formula, method, remark, result
"amorphous germanium-tellurium-sulfur (20 at.% Ge, 58 at.% Te and 22 at.% S)", r2SCAN+rVV10, a learned potential made the glass, density 4.802 g/cm³; Young's modulus 20.0 GPa; mean coordination 2.48; mean bond length 2.555 Å; formation energy -0.0418 eV/atom
amorphous Si29.3Al12.6O19.2N38.9, r2SCAN with HSE06's shift, a learned potential made the glass, calculated Tauc gap 4.89 eV; refractive index at 633 nm 1.893
amorphous Al-Mg-Zr-O (cation ratio Al:Mg:Zr = 60:34:6), r2SCAN+rVV10, a learned potential made the glass, density 3.247 g/cm³; Young's modulus 139 GPa; mean coordination of the cations 4.66; mean bond length 1.902 Å; formation energy -3.17 eV/atom
amorphous Al66Nb34 oxide, r2SCAN+rVV10, a learned potential made the glass, density 3.803 g/cm³; Young's modulus 113 GPa; mean coordination of the cations 4.92; mean bond length 1.871 Å; formation energy -3.05 eV/atom
amorphous Al-Ca-O (cation ratio Al:Ca = 51:49), r2SCAN with HSE06's shift, a learned potential made the glass, calculated Tauc gap 5.35 eV; refractive index at 633 nm 1.704
"amorphous germanium-tellurium-sulfur (17 at.% Ge, 30 at.% Te and 53 at.% S)", r²SCAN, a learned potential made the glass, static dielectric constant 11.9
amorphous IGTO (Sn:In:Ga = 39:36:25), r²SCAN, a learned potential made the glass, static dielectric constant 15.4
amorphous Ti-Al-Zr-Ge-O (cation ratio Ti:Al:Zr:Ge = 58:16:16:10), r2SCAN with HSE06's shift, a learned potential made the glass, calculated Tauc gap 4.20 eV; refractive index at 633 nm 2.211
amorphous Si57H43 at 1.769 g/cm³, r²SCAN, a learned potential made the glass, static dielectric constant 8.15
amorphous Ga3Ge2Te5, r2SCAN with HSE06's shift, a learned potential made the glass, refractive index at 1550 nm 3.979
amorphous Mg/La-doped HfO2 (10 cation % Mg and 8 cation % La), r2SCAN+rVV10, a learned potential made the glass, density 8.945 g/cm³; Young's modulus 147 GPa; mean coordination of the cations 6.38; mean bond length 2.137 Å; formation energy -3.70 eV/atom
amorphous ITZO (In:Zn:Sn = 40:32:28), r2SCAN with HSE06's shift, a learned potential made the glass, refractive index at 633 nm 2.108
amorphous Hf-Zr-Al-Ta-O (cation ratio Hf:Zr:Al:Ta = 31:31:21:17), r²SCAN, a learned potential made the glass, static dielectric constant 18.4
"amorphous nickel-tantalum-phosphorus (82 at.% Ni, 10 at.% Ta and 8 at.% P)", r²SCAN, a learned potential made the glass, density 10.06 g/cm³; mean coordination 12.1; mean bond length 2.508 Å; formation energy -0.143 eV/atom
amorphous Si-Mg-P-O (cation ratio Si:Mg:P = 66:19:15), r2SCAN with HSE06's shift, a learned potential made the glass, calculated Tauc gap 7.11 eV; refractive index at 633 nm 1.493
amorphous Si50Y23P21Ba6 oxide, r2SCAN with HSE06's shift, a learned potential made the glass, calculated Tauc gap 6.82 eV; refractive index at 633 nm 1.618